Calculated properties

When orthorhombic K2SrZnBi2 (Pmc21, orthorhombic) is calculated with r2SCAN+rVV10, the reflectance (450 nm) is 40 %, the reflectance (550 nm) is 43 %, the reflectance (633 nm) is 43 % and the reflectance (650 nm) is 41 %.
We ran DFT (r2SCAN) on tetragonal La2NiRh3As4 (P-4m2, tetragonal) and found that its reflectance (450 nm) is 42 %, its reflectance (550 nm) is 42 %, its reflectance (633 nm) is 43 % and its reflectance (650 nm) is 43 %.
When ZrMo2 (P63/mmc) is calculated with DFT (r2SCAN), the reflectance (450 nm) is 59 %, the reflectance (550 nm) is 61 %, the reflectance (633 nm) is 64 % and the reflectance (650 nm) is 65 %.
We ran DFT (r2SCAN) on trigonal SrAl2Sn2 (P-3m1, trigonal) and found that its reflectance (450 nm) is 58 %, its reflectance (550 nm) is 49 %, its reflectance (633 nm) is 48 % and its reflectance (650 nm) is 48 %.
When hexagonal Y2Ni3Si (P63/mmc, hexagonal) is calculated with DFT (r2SCAN), the reflectance (450 nm) is 53 %, the reflectance (550 nm) is 53 %, the reflectance (633 nm) is 53 % and the reflectance (650 nm) is 53 %.
When La2Rh4AlSi3 (P-4m2) is calculated with DFT (r2SCAN), the reflectance (450 nm) is 45 %, the reflectance (550 nm) is 45 %, the reflectance (633 nm) is 52 % and the reflectance (650 nm) is 53 %.
When tetragonal Ba2Pd3AgSb4 (P-4m2, tetragonal) is calculated with r2SCAN+rVV10, the reflectance (450 nm) is 32 %, the reflectance (550 nm) is 33 %, the reflectance (633 nm) is 51 % and the reflectance (650 nm) is 52 %.
We ran DFT (r2SCAN) on hexagonal LaRu3B2 (P6/mmm, hexagonal) and found that its reflectance (450 nm) is 44 %, its reflectance (550 nm) is 42 %, its reflectance (633 nm) is 53 % and its reflectance (650 nm) is 56 %.
We ran DFT (r2SCAN) on orthorhombic WRh2Pd (Pmmn, orthorhombic) and found that its reflectance (450 nm) is 65 %, its reflectance (550 nm) is 62 %, its reflectance (633 nm) is 59 % and its reflectance (650 nm) is 59 %.
When tetragonal Ag2GeP2 (I-42d, tetragonal) is calculated with DFT (r2SCAN), the reflectance (450 nm) is 48 %, the reflectance (550 nm) is 48 %, the reflectance (633 nm) is 42 % and the reflectance (650 nm) is 41 %.
We ran DFT (r2SCAN) on cubic Li2PtAl (F-43m, cubic) and found that its reflectance (450 nm) is 69 %, its reflectance (550 nm) is 76 %, its reflectance (633 nm) is 84 % and its reflectance (650 nm) is 85 %.
When tetragonal Fe5IrPt2 (I4/mmm, tetragonal) is calculated with DFT (r2SCAN), the reflectance (450 nm) is 52 %, the reflectance (550 nm) is 56 %, the reflectance (633 nm) is 57 % and the reflectance (650 nm) is 57 %.
When Ba2CuGa7 (P4mm) is calculated with DFT (r2SCAN), the reflectance (450 nm) is 57 %, the reflectance (550 nm) is 58 %, the reflectance (633 nm) is 59 % and the reflectance (650 nm) is 59 %.
When Y4RhIn3 (P4/mmm) is calculated with DFT (r2SCAN), the reflectance (450 nm) is 52 %, the reflectance (550 nm) is 50 %, the reflectance (633 nm) is 49 % and the reflectance (650 nm) is 50 %.
When Sr2SnSb4 (P-4m2) is calculated with r2SCAN+rVV10, the reflectance (450 nm) is 43 %, the reflectance (550 nm) is 31 %, the reflectance (633 nm) is 35 % and the reflectance (650 nm) is 36 %.
We ran DFT (r2SCAN) on orthorhombic La3Au4In4 (Immm, orthorhombic) and found that its reflectance (450 nm) is 56 %, its reflectance (550 nm) is 56 %, its reflectance (633 nm) is 54 % and its reflectance (650 nm) is 54 %.
When monoclinic Nb6NiRu5 (C2/m, monoclinic) is calculated with DFT (r2SCAN), the reflectance (450 nm) is 60 %, the reflectance (550 nm) is 60 %, the reflectance (633 nm) is 63 % and the reflectance (650 nm) is 63 %.
We ran DFT (r2SCAN) on orthorhombic Y3Ga7Al2 (Cmmm, orthorhombic) and found that its reflectance (450 nm) is 62 %, its reflectance (550 nm) is 61 %, its reflectance (633 nm) is 61 % and its reflectance (650 nm) is 61 %.
When Sr2RhAu3Ge4 (P-4m2) is calculated with DFT (r2SCAN), the reflectance (450 nm) is 42 %, the reflectance (550 nm) is 50 %, the reflectance (633 nm) is 62 % and the reflectance (650 nm) is 63 %.
We ran DFT (r2SCAN) on trigonal SrRhV2O8 (P-3m1, trigonal) and found that its reflectance (450 nm) is 16 %, its reflectance (550 nm) is 16 %, its reflectance (633 nm) is 14 % and its reflectance (650 nm) is 14 %.
We ran DFT (r2SCAN) on La6Ru2In (C2/m) and found that its reflectance (450 nm) is 56 %, its reflectance (550 nm) is 57 %, its reflectance (633 nm) is 56 % and its reflectance (650 nm) is 56 %.
When La4BCl4 (C2/m) is calculated with r2SCAN+rVV10, the reflectance (450 nm) is 25 %, the reflectance (550 nm) is 30 %, the reflectance (633 nm) is 29 % and the reflectance (650 nm) is 29 %.
When CuAuSn2Se4 (Fmm2) is calculated with r2SCAN+rVV10, the reflectance (450 nm) is 35 %, the reflectance (550 nm) is 39 %, the reflectance (633 nm) is 37 % and the reflectance (650 nm) is 39 %.
When tetragonal Ca2Pd3PtSi4 (P-4m2, tetragonal) is calculated with DFT (r2SCAN), the reflectance (450 nm) is 47 %, the reflectance (550 nm) is 65 %, the reflectance (633 nm) is 70 % and the reflectance (650 nm) is 71 %.